Simulation summary

Task: estimate the rev-vdW-DF2 result for the band of the Si-N stretch of N bonded to two C and Si (mixed with the motion of the slab's own bonds; symmetric N-C stretch of CH3 bonded to N; one mode per cell) at the reacting site after the step SiMe3(NMe2) → SiMe3* + NMe2* on bare Si(100), with buckled dimers (p(2×2)) (1.2 nm² cell) (remark: not checked against measurements; the product may have lower forms).
Answer: out-of-plane IR intensity per cell 3.9 km/mol

Task: estimate the r2SCAN+rVV10 result for the band of the Si-O stretch of OH bonded to Si (mixed with the motion of the slab's own bonds; bend of OH bonded to Si; one mode per cell) at the reacting site after the step O-H* + SiHCl3 → O-SiHCl2* + HCl on amorphous SiO2 with 4.1 OH/nm² (1.5 nm² cell) (remark: not checked against measurements; one small patch, and a learned potential made the glass; the product may have lower forms; less sure, as it couples to atoms that were held).
Answer: out-of-plane IR intensity per cell 2.4 km/mol